Computed values

| Crystal | Case | Functional | Remark | Areal density of O(film)–Al(electrode) contacts [per nm²] | Shortest O(film)–Al(electrode) distance [Å] | Average O–Al contact length (O in the film, Al in the electrode) [Å] | Areal density of O(film)–Ru(electrode) contacts [per nm²] | Shortest O(film)–Ru(electrode) distance [Å] | Average O–Ru contact length (O in the film, Ru in the electrode) [Å] |
|---|---|---|---|---|---|---|---|---|---|
| short-circuited RuAl(110)/Hf₀.₅Zr₀.₅O₂(001)/RuAl(110) capacitor with a ferroelectric Pca2_1 film | 8 cation planes thick, ordered alloy, CsCl-type RuAl strained to fit the film, abrupt single-domain model, polarization counted from cubic fluorite, with 1/2 N added for each outermost cation at its top interface, polarized toward the top interface, at the interface that the polarization points away from | r²SCAN+rVV10 | not checked against measurements | 7.6 | 1.82 | 1.86 | 11.4 | 2.13 | 2.22 |